Simulation summary

Q: What does transition-state theory on rev-vdW-DF2//r2SCAN+rVV10 give for the reaction MoF6 → MoF5* + F* on wurtzite CoO(0001) with 5.7 bridging OH per nm² (a model of native cobalt oxide) (cell footprint 1.40 nm², gas pressure set to 10 Pa) (remark: this method missed its lab check on sticking probabilities; a higher saddle may lie on the way; a lower path may exist; a structure isn't fully relaxed; includes a rearrangement of the surface; other bonds change too; the saddle may be that of another motion; this method nearly closes the oxide's gap)?
A: The log10 of the net rate per site in s⁻¹, ignoring competing reactions (150 °C) is 1.0, the log10 of the net rate per site in s⁻¹, ignoring competing reactions (250 °C) is 1.1, the log10 of the net rate per site in s⁻¹, ignoring competing reactions (350 °C) is 1.2 and the log10 of the net rate per site in s⁻¹, ignoring competing reactions (450 °C) is 1.2.